First-principles data

r²SCAN+rVV10 predicts that an N atom (bonded to 3 Ir of the surface) of adsorbed atomic N on clean Ir(111) (areal coverage of 0.98 per square nanometer) has a N–Ir bond length to the surface of 1.94 Å and a height above the topmost non-hydrogen atom of the adsorbate-free surface of 1.1 Å.